1. bare Co(0001) surface, reaction [C6H5N]H* + CoCp2 → [C6H5N]Co(C5H5)* + CpH (CoCp2 = bis(cyclopentadienyl)cobalt) at a full inhibitor layer of aniline (bound by aniline → C6H6N* + ½ H2; 2.0 per nm²), 1.47 nm² of surface per supercell: r2SCAN+rVV10 (remark: not checked against measurements) reaction energy (from the separated reactants to the separated products) -0.14 eV
2. unsupported 6-cation-layer Hf₀.₅Zr₀.₅O₂ (1̄11) slab cleaved from the monoclinic P21/c phase, Hf and Zr in alternate planes, bare, doped with 2 Y for Hf and 1 O vacancy per 44 Å² cell, dopants in the middle layers: one-shot HSE06 on r2SCAN+rVV10 orbitals and geometries (remark: not checked against measurements) solution energy (taking up bixbyite Y2O3 and giving off monoclinic HfO2) 0.728 eV per Y
3. gaseous CoCl2(NH3)⁺, quintet, cation of: amminedichlorocobalt: r2SCAN-D4//ωB97X-D3(BJ) (remark: the triplet is spin-contaminated, so the true gap may differ much) electronic energy of the triplet relative to the quintet 1.04 eV
4. β-Si₃N₄(0001) precovered with 6.0 F nm⁻² and 6.0 NH nm⁻², with a further 1.3 HF nm⁻² adsorbed, periodic surface cell, 1.50 nm² in area: r2SCAN+rVV10 (remark: a rebuilt layer, which a real surface needn't reach) mean Bader charge (added F bonded to 1 Si) -0.88 e, mean F-Si bond length (added F bonded to 1 Si) 1.590 Å
5. zinc-blende AlP, Ru_{Al} center: r2SCAN with HSE06 band edges zero phonon line (hole capture at charge 0) 1.26 eV, relaxation energy (hole capture at charge 0) 0.24 eV, mean phonon energy (hole capture at charge 0) 39 meV, lower bound on the Huang Rhys factor (hole capture at charge 0) 6.2, classical barrier to nonradiative capture (hole capture at charge 0) 1.08 eV, emission width at 300 K (hole capture at charge 0) 0.29 eV
6. gas-phase reaction As(OEt)3 → AsH(OEt)2 + MeCHO: ωB97M(2)//PBE0-D3(BJ) (remark: not checked against measurements) reaction enthalpy at 298 K 107.6 kJ/mol
7. aqueous conversion of [CeCl2(OH)(H2O)5] (dodecahedral, doublet) to [CeCl2(OH)(H2O)3] (octahedral, doublet), water gained or lost referenced to the liquid: PBE0-D3(BJ)/SMD//B3LYP-D4 with no outer waters (remark: not checked against measurements) standard Gibbs energy change at 25 °C -1.5 kJ/mol
8. the Σ33 (554)[1-10] symmetric tilt grain boundary in bcc Nb: r²SCAN (remark: this method missed its lab check) grain boundary energy 1.257 J/m², excess volume per area 0.10 Å
9. an O vacancy in amorphous In-Ga-Zn oxide (In:Ga:Zn = 3:1:2): r²SCAN (remark: a learned potential made the glass; not checked against measurements; the RPA puts such levels lower in energy; some of its traps are shallow in r2SCAN, and may ionise in a larger cell) standard deviation over samples of the transition level (+2/0, between each charge's most stable site) 0.18 eV
10. C dangling bond back-bonded to three Si atoms near the interface of SiO₂ on the polar (0001) and (000-1) faces of 4H-SiC, 0.8 Å into the 4H-SiC from interface 2, the C face, (000-1), of 4H-SiC against SiO2, total charge +1, reaction: among the atoms of C-H + H in a bond of the channel, a step that breaks C-H and Si-H and forms C-H and C-Si: HSE06 (remark: one path at one site in one model; the reactants have a lower arrangement; the products have a lower arrangement; this method missed its lab check) reaction energy (final less initial state) -0.17 eV
11. Sn on In's site with added H near the interface of amorphous HfO2 on amorphous In2O3, 6.6 Å into the amorphous In2O3 from interface 1: r²SCAN (remark: one site in one model; not checked against measurements) binding energy (positive if bound) relative to a free H atom (Fermi level at the VBM of amorphous In2O3) 5.13 eV, binding energy (positive if bound) relative to a free H atom (Fermi level at mid-gap of amorphous In2O3) 4.57 eV, binding energy (positive if bound) relative to a free H atom (Fermi level at the CBM of amorphous In2O3) 4.00 eV
12. fourth transition state in the aqueous cleavage of the Si-N bond of Si(NH2)3-N(SiH3)2 (a cluster model of silicon nitride) by NH2OH (by its O), 3 further explicit waters, etchant at 1 mol/L, associative path; at this point: Si-N breaks: ωB97M-V/SMD//B3LYP-D4 Si-N Wiberg bond order (bond to the leaving group) 0.09, intrinsic atomic orbital charge on the central Si 1.78 e, intrinsic atomic orbital charge on the leaving N -1.40 e
13. reaction Co(tmeda)* → Co(CH3N(CH2)CH2CH2N(CH3)CH3)* + H* on Si-terminated CoSi2(111), tmeda: tetramethylethylenediamine: optB88-vdW//rev-vdW-DF2 (remark: this method puts whole depositions too far uphill) reaction energy (each species adsorbed separately) 0.20 eV
14. gas-phase reaction AlEt3(NMe3) → AlEt3 + NMe3: PBE0-D3(BJ) (remark: this method missed its lab check) bond dissociation enthalpy at 298 K 110.8 kJ/mol, reaction entropy at 298 K and 1 bar 185 J/(mol K)
15. gaseous SiH2(vinyl), name: dihydrido(vinyl)silicon: PBE0-D3(BJ)//ωB97X-D3(BJ) (remark: not checked against measurements) vertical ionization energy 7.92 eV, adiabatic ionization energy 7.24 eV, vertical electron affinity 0.79 eV, adiabatic electron affinity 1.23 eV, anion vertical detachment energy 1.70 eV
16. an isolated pair of neutral Mn and I atoms, lowest electronic state found, classical scattering by the repulsive part of the potential, by centre-of-mass energy: scalar-relativistic LDA (remark: not checked against measurements) momentum-transfer cross section (at 100 eV) 4.52 Å², momentum-transfer cross section (at 300 eV) 2.82 Å², momentum-transfer cross section (at 1000 eV) 1.49 Å², momentum-transfer cross section (at 3000 eV) 0.785 Å²
17. amorphous Ga-Zn oxide (Ga:Zn = 1:1), O atom (bonded to 1 Ga and 2 Zn; 2.69 Å from the defect) at an O vacancy holding one H (charge -1; as H on metal; the missing O was bonded to 2 Ga and 2 Zn; nearest metals Ga at 1.3 Å, Zn at 1.8 Å, Zn at 2.1 Å, Zn at 3.2 Å and Zn at 3.4 Å): LAK on r2SCAN geometries (remark: such values missed their lab check; a learned potential made the glass; metals trap two of the electrons, and in HSE06 such forms are almost never as stable as charge +1) quadrupole coupling C_Q of ¹⁷O 4.44 MHz
18. amorphous phase of In-Ga-Zn-O with 1:1:2 cation stoichiometry, O atom (bonded to 1 In and 2 Zn; 3.98 Å from the defect) at interstitial H (charge -1; as a hydroxyl; nearest metals Ga at 2.5 Å, In at 2.7 Å, Ga at 2.8 Å, In at 3.0 Å and Zn at 3.1 Å): HSE06 on r2SCAN geometries (remark: such values missed their lab check; a learned potential made the glass; the structure isn't a minimum in HSE06; metals trap two of the electrons, and in HSE06 such forms are almost never as stable as charge +1; includes a lasting rearrangement of the glass; the sign means little, as η is near 1) quadrupole coupling C_Q of ¹⁷O 5.15 MHz
19. tetragonal CuAl₂ [I4/mcm, tetragonal], free-standing (101) slab, 0.75 nm thick,, atomic layers: 12, termination: Al on Cu (both surfaces), as-cut outer layer spacing: 0.34 Å: r²SCAN density of states at the Fermi level 0.297 states/(eV atom)
20. cubic Rh [Fm3̄m, cubic], free-standing (100) slab, 0.76 nm thick,, 4 atomic layers thick, top surface covered by an ordered chlorine overlayer at 6.9 atoms nm⁻²: r²SCAN density of states at the Fermi level (per atom of the conductor) 1.63 states/(eV atom)
21. (2×1)-reconstructed Si(100) carrying one H on every dimer atom, etch step (*Si)2(*SiH)SiF + HF(g) + NH3(g) → (*Si)2SiF2 + *SiH2 + NH3(g) (HF breaking the Si-Si dimer bond, with NH3 as the proton's relay), periodic surface cell, 1.18 nm² in area: r2SCAN+rVV10 (remark: not checked against measurements) co-adsorption energy of both molecules before reaction (negative if bound) -1.02 eV, reaction energy (from the separated reactants to the separated products) -1.59 eV, reaction energy (from the separated reactants to the adsorbed products, before desorption) -1.79 eV, desorption energy of the gaseous product 0.20 eV
22. amorphous SiO₂ with 4.1 OH/nm², band of the bend of OH bonded to Si (mixed with the Si-O stretch of OH bonded to Si; motion of the slab's own bonds; the 4th highest in wavenumber of 4 such; one mode per cell) at the reacting site after the step O-H* + O-MoCl4* → (O)2MoCl3* + HCl (earlier: MoCl5 binds at O-H and loses Cl as HCl), computational cell 1.5 nm² in area: PBEsol (remark: not checked against measurements; one small patch, and a learned potential made the glass; the product may have lower forms) infrared intensity (per cell, field normal to the surface) 0.7 km/mol
23. greenockite (CdS), Sb_{S} center: DD-RSH-CAM (remark: a further charge may be stable; this method missed its lab check) highest stable charge 3 e, lowest stable charge -1 e
24. gaseous BF2Cl⁺, doublet, cation of: chlorodifluoroborane: ωB97X-D3(BJ) B-F distance (center to ligand) 1.275 Å, B-Cl distance 1.923 Å, Cl-B-F angle 112 degrees, F-B-F angle 136 degrees